Calculated properties

[RPBE on r2SCAN geometries] N3Nb4 (space group I4/mmm, tetragonal), Cd solute, rich limits set by the pure elements or spontaneous vacancies, ignoring other compounds (remark: the same calculation in r2SCAN missed its lab check): equilibrium activation energy of diffusion by Nb vacancies, from its most stable site (Nb-rich) = 4.49 eV, equilibrium activation energy of diffusion by Nb vacancies, from its most stable site (N-rich) = 3.12 eV
[r2SCAN+rVV10] polar orthorhombic (Pca21) ZrO2 with La on 6.25% of the cation sites and Ta on 6.25% of the cation sites, (001) film at 0% biaxial strain, one quasi-random Zr28La2Ta2O64 cell, lowest unconstrained path found for polarization reversal in 32 formula units: volume per cation site (at the transition state) = 34.63 Å³, calculated band gap (at the transition state) = 4.16 eV
[HSE06] monoclinic HfO2 (space group P21/c), Ba on Hf's site next to F on O's site, in its lowest form at each charge (remark: not checked against measurements): change in formation energy at a hydrostatic volume change of -1.5% (charge -1, Fermi level at the valence band top) = 346 meV, change in formation energy at a hydrostatic volume change of +1.5% (charge -1, Fermi level at the valence band top) = -377 meV, change in formation energy at +2% biaxial strain in the (001) plane (charge -1, Fermi level at the valence band top) = -728 meV, change in formation energy at -1% strain under uniaxial stress along [100] (charge -1, Fermi level at the valence band top) = 150 meV, change in formation energy at +1% strain under uniaxial stress along [100] (charge -1, Fermi level at the valence band top) = -167 meV
[r2SCAN+rVV10] hydroxylated α-Al2O3(0001), with 15.3 bridging OH per nm², band of the antisymmetric deformation of CH3 bonded to Si (4 modes per cell) at the reacting site after the step O-H* + O-SiMe2(NMe2)* → (O)2SiMe2* + HNMe2 (earlier: SiMe2(NMe2)2 binds at O-H and loses NMe2 as HNMe2), 1.4 nm² cell (remark: such values missed their lab check in r2SCAN+rVV10; the product may have lower forms): harmonic wavenumber of the band's lowest mode = 1437 cm-1, harmonic wavenumber of the band's highest mode = 1446 cm-1
[HISS] O vacancy with added S near the amorphous HfO2/amorphous In3GaZn2O8 interface, 0.5 Å into the amorphous In3GaZn2O8 from interface 1 (remark: one site in one model; shallow levels aren't counted; includes a wider rearrangement of the stack; a more oxidized form may be more stable; a charge that is stable in HSE06 wasn't tried in r2SCAN): stable charge with the Fermi level at the VBM of amorphous In3GaZn2O8 = 6 e
[r2SCAN + one-dimensional multiphonon theory with HSE06 coupling] tungstenite (S2W) (space group P6_3/mmc, hexagonal), H(i) defect, net spin 1 μB at charge 0 and 0 μB at charge -1 (remark: from an extrapolated curve; such values missed their lab check badly, and real capture can be far faster): direct multiphonon capture cross-section at 300 K (electron capture at charge 0) = 4.5e-15 cm²
[transition-state theory on RPBE//r2SCAN+rVV10] AlN(10-10), with one NH2 on each top Al and one H on each top N, reaction NH2* + H2O2 → OOH* + NH3 (surface group's replacement), 0.93 nm² cell (remark: not checked against measurements; other bonds change too): log10 of the rate of crossing the barrier in s⁻¹ (from the gas at 1 Torr, per free site, 100 °C) = -11.5, log10 of the rate of crossing the barrier in s⁻¹ (from the gas at 1 Torr, per free site, 200 °C) = -9.0, log10 of the rate of crossing the barrier in s⁻¹ (from the gas at 1 Torr, per free site, 300 °C) = -7.3, log10 of the rate of crossing the barrier in s⁻¹ (from the gas at 1 Torr, per free site, 400 °C) = -6.2, log10 of the rate constant of crossing the barrier in s⁻¹ (from the adsorbed state, 100 °C) = -1.8
[HSE06//r2SCAN+rVV10] initially bare 4H-SiC(11-20) slab + 29.8 F nm⁻², reaction 1/2 F2(g) → F(surface), 1.07 nm² cell (remark: r2SCAN+rVV10 missed its lab check on metals; a rebuilt layer, which a real surface needn't reach): mean reaction energy (from zero up to this coverage) = -3.85 eV, mean reaction energy (from 22.4 per nm² up to this coverage) = -3.24 eV
[LAK on r2SCAN geometries] amorphous In-Ga-Zn oxide (In:Ga:Zn = 1:4:1), Zn atom (bonded to 5 O and 1 H; to 5 O without the defect; 1.91 Å from the defect) at interstitial H (charge -1; as H on metal; nearest metals Ga at 1.7 Å, Zn at 1.9 Å, Ga at 2.5 Å, Ga at 2.6 Å and Ga at 3.2 Å) (remark: such values missed their lab check; a learned potential made the glass; usually not the lowest form at this charge): quadrupole coupling C_Q of ⁶⁷Zn = 9.5 MHz
[harmonic transition-state theory on optB88-vdW//rev-vdW-DF2] SiH4(ads) → SiH3(ads) + H(ads) on Si-terminated tetragonal MoSi2(112), PF3-precovered at 4.0 nm⁻², 1.24 nm² cell (remark: the same calculation in rev-vdW-DF2 missed its lab check on clean surfaces' barriers; the surface itself rearranges; the layer rearranges into a lower form than its reference; an adsorbed state may be short-lived; the layer has a lower arrangement that the search missed; counts from the reactant's rearranged layer; the top may be too high, as its layer is in a higher form than the reactant's; the search may have missed a lower arrangement of the layer): log10 of the forward rate constant in s⁻¹ (200 °C) = 1.8, log10 of the forward rate constant in s⁻¹ (300 °C) = 3.6, log10 of the forward rate constant in s⁻¹ (400 °C) = 4.8
[r2SCAN + transition-state theory with a kT/h prefactor] non-defective Si-O bond near the SiO2-on-Ge(001) interface, 1.8 Å into the amorphous SiO2 from interface 1, total charge 0, reaction: Si-O + H2 → Si-H + H-O (remark: one path at one site in one model; may include a change elsewhere in the stack; not checked against measurements): log10 of the zero-point-corrected forward rate per second (at 125 °C) = -18.7, log10 of the zero-point-corrected forward rate per second (at 400 °C) = -5.5, log10 of the zero-point-corrected reverse rate per second (at 125 °C) = -0.7, log10 of the zero-point-corrected reverse rate per second (at 400 °C) = 5.1
[PBEsol at r2SCAN's lattice] bixbyite In2O3 (space group Ia-3, cubic), Ti(In)-O(i) pair, charge -1, C1 symmetry, local vibrational mode: the highest of 4 (remark: its lab check passed, but had no case like this): harmonic wavenumber = 786 cm-1
[r2SCAN ΔSCF on HSE06 geometries] a-Hf0.5Zr0.5O2/a-SiO2 stack, Si atom (bonded to 4 O at 1.60 to 1.65 Å; 3.4 Å from the defect's centre; 2.3 Å into the amorphous SiO2 from the interface) at interstitial H (charge +1; 2.0 Å into the amorphous SiO2 from the interface) in a stack (remark: atoms' shifts narrowly missed their lab check; one small model of the interface; the frozen core made Si's shifts 12% too large in test molecules; not converged with the cell's size): core-level Si 2p binding-energy shift (relative to the same atom without the defect) = 0.24 eV
[BEEF-vdW on rev-vdW-DF2 geometries] H-passivated diamond(111) surface, with every outermost C atom capped by one H, ordered monolayer of the alkene C8H8 (C-H* + R-CH=CH2 → C-CH2CH2R*, R = phenyl), 4.56 molecules per nm², 2 per cell (remark: this kind of calculation missed its lab check; such changes were mostly too negative): change in work function on coating (the step in the vacuum level, with no band bending) = -0.23 eV
[rev-vdW-DF2] bare hexagonal La2O3(0001), ordered monolayer of the thiol C6H6S (R-SH → RS* + H*, R = phenyl, H* on a surface anion), 4.99 molecules per nm², 2 per cell (remark: this kind of calculation missed its lab check; such tilts were far too large; includes a rearrangement of the surface): mean tilt of the tails from the surface normal = 28.5 degrees
[r2SCAN] RuTi (space group Pm-3m), N trapped at a vacancy of Ti, N next to 1 Ru and 4 Ti, one Ru atom moved from its own site to a site of Ti, including the vacancy's formation, N taken from N2 gas, removed Ti referred to the pure element (remark: not checked against measurements): solution energy (without zero-point energy) = 3.23 eV, solution energy (with zero-point energy) = 3.26 eV
[PBEsol] diffusion of the interstitial F in bulk fluorite CoSi2 (remark: not checked against measurements; some host atoms leave their sites in the lowest form): migration barrier = 1.47 eV
[ωB97X-D3(BJ)] gaseous Ru(CO)(tBu-dad), name: carbonyl(1,4-di-tert-butyl-1,4-diazabutadiene)ruthenium (remark: a ground state's spin is unsure): Ru-C distance (center to ligand) = 1.828 Å, Ru-N distance (center to ligand) = 1.913 Å, C-Ru-N angle = 105 degrees, N-Ru-N angle = 81 degrees
[HSE06] wurtzite GaN (space group P6_3mc, hexagonal), Sr(Ga) defect, charge 0, spin 1/2, about Cs symmetry, nucleus: Ga with 4 N at 1.92 to 1.98 Å, 1.98 Å from the atom with the most spin (remark: the isotropic part lacks core polarization): principal ⁶⁹Ga hyperfine value (smallest in size) = -67.2 MHz, principal ⁶⁹Ga hyperfine value (middle in size) = -70.8 MHz, principal ⁶⁹Ga hyperfine value (largest in size) = -76.2 MHz
[DD-PBE0 on HSE06 geometries] cubic O3Y2 (space group Ia-3, cubic), Si(Y) defect, charge 0, spin 1/2, on the Y site with 6 O at a mean 2.28 Å, about C1 symmetry, nucleus: Si with 4 O at 1.66 to 1.69 Å, part of the defect, 3.77 Å from the atom with the most spin (remark: this charge is never the stable one): net spin on the atom (in its Voronoi cell) = 0.005 electrons
[HSE06 ΔSCF] nitrided SiO2 on Si0.75Ge0.25(110) with the in-plane lattice constant of Si, Si atom (bonded to 3 O at 1.60 to 1.61 Å and 1 N at 1.73 Å; bonded to the added O; 0.8 Å into the amorphous SiO2 from the interface) at an N dangling bond (backed by two Si) with O in place of the N (charge 0; 0.1 Å into the amorphous SiO2 from the interface) in a stack (remark: atoms' shifts narrowly missed their lab check; one small model of the interface; the frozen core made Si's shifts 12% too large in test molecules; includes this model's interface dipole): core-level Si 2p binding-energy shift (relative to the mean line inside the Si0.75Ge0.25 without the defect) = 2.80 eV
[HSE06] substitutional N on an O site with added F near the amorphous SiO2/amorphous InGaZnO4 interface, 3.0 Å into the amorphous InGaZnO4 from interface 1 (remark: one site in one model; its depth differs with its charge; this method missed its lab check): isotropic N-14 hyperfine coupling of the atom with the most spin (charge state +5) = 170.7 MHz
[harmonic transition-state theory on RPBE//rev-vdW-DF2] loss of SiH3 from adsorbed Si3H8, giving SiH3SiH2* and SiH3*, on Si-terminated NbSi2(10-12) already carrying 7.8 CH3 per nm², 1.53 nm² cell (remark: the surface itself rearranges; the layer rearranges into a higher form than its reference, and a lower one may exist; the saddle has no imaginary mode on a rigid slab; may include a further rebuilding of the surface; further bonds break past the saddle): log10 of the backward rate constant in s⁻¹ (300 °C, per site at unit coverages) = 1.2
[r2SCAN] amorphous In-Zn-O with In:Zn = 5:1, O atom (bonded to 3 In and 1 Zn; 3.75 Å from the defect) at an O vacancy (charge 0; the missing O was bonded to 3 In and 1 Zn; nearest metals In at 2.0 Å, In at 2.2 Å, In at 2.5 Å, Zn at 3.3 Å and In at 3.5 Å) (remark: such values missed their lab check; a learned potential made the glass; it may ionize in a larger cell): quadrupole coupling C_Q of ¹⁷O = 2.52 MHz, field-gradient asymmetry η = 0.57
[r2SCAN] ZnSe (space group F-43m) doped with 6.9×10²⁰ cm⁻³ N occupying 3.12% of the Se sublattice, periodic array of neutral dopants, at the undoped r2SCAN lattice, no spin-orbit coupling (remark: not checked against measurements): Fermi level below the valence band edge (undoped host with as many holes in jellium) = 0.143 eV
[r2SCAN+rVV10//rev-vdW-DF2] decomposition of surface-bound CH3OH to surface-bound CH3O and H on Rh(111) with 11.9 coadsorbed F atoms per nm², 1.01 nm² cell (remark: not checked against measurements; the slab's lower magnetic state isn't used): reaction energy (each species adsorbed separately) = 1.46 eV
[r2SCAN with HSE06 band edges] Pb2ZrTiO6 (space group R3m), interstitial Ag (remark: a lower state may be missing; a charge may not be stable; such peaks were too low in GaN): emission peak if radiative (electron capture at charge +2) = 1.77 eV
[r2SCAN+rVV10] α-cristobalite SiO2(101) with a single-silanol density of 4.9 nm⁻², gain peak (mostly the rock of CH3 bonded to N) in the infrared difference spectrum (after less before, reacting groups only, field normal to the surface, 20 cm-1 line width) of the step Zn-O-H* + Hf(NMe2)4 → Zn-O-Hf(NMe2)3* + HNMe2 (earlier: ZnMe2 binds at O-H and loses Me as CH4, then H2O replaces the grafted group's Me with OH, releasing CH4), 1.6 nm² cell (remark: such values missed their lab check in r2SCAN+rVV10; the product may have lower forms): harmonic wavenumber = 1280 cm-1
[r2SCAN] amorphous In-Ga-Zn oxide (In:Ga:Zn = 5:1:6), O atom (bonded to 4 In; 3.12 Å from the defect) at an O vacancy (charge 0; the missing O was bonded to 2 In and 2 Zn; nearest metals In at 1.7 Å, Zn at 1.7 Å, In at 2.4 Å, Zn at 2.7 Å and Zn at 3.1 Å) (remark: not checked against measurements; a learned potential made the glass; with the core hole its sign may differ): initial-state O 1s binding-energy shift (relative to its element's mean in the defect-free film) = -0.14 eV, initial-state O 1s binding-energy shift (relative to the same atom without the defect) = 0.07 eV
[HSE06 on r2SCAN geometries] amorphous In-Ga-Zn oxide (In:Ga:Zn = 4:1:1), O atom (bonded to 2 In and 2 Zn; 3.90 Å from the defect) at an O vacancy holding one H (charge -1; as H on metal; the missing O was bonded to 1 In and 2 Ga; nearest metals Ga at 1.6 Å, In at 1.7 Å, Ga at 2.1 Å, In at 3.5 Å and In at 3.6 Å) (remark: such values missed their lab check; a learned potential made the glass; it may ionize in a larger cell; metals trap two of the electrons, and in HSE06 such forms are almost never as stable as charge +1; the sign means little, as η is near 1): quadrupole coupling C_Q of ¹⁷O = 1.45 MHz
[RPBE//rev-vdW-DF2] reaction Ir(EtCp)(cod)* → Ir(cyclo[C(CHCH3)CHCHCHCH])(cod)* + H* on Ir(211) precovered with 7.7 CO per nm², 1.82 nm² cell, cod: 1,5-cyclooctadiene (remark: the reactant is unbound in this method, so this means little): activation barrier from the adsorbed reactant = 1.16 eV
[optB88-vdW//rev-vdW-DF2] surface reaction SiClOCH(CH3)2* → CH3CH(CH3)O* + SiCl* on C54 TiSi2(131) (Si/Ti termination, a < b < c setting) (remark: not checked against measurements): reaction energy (each species adsorbed separately) = 0.00 eV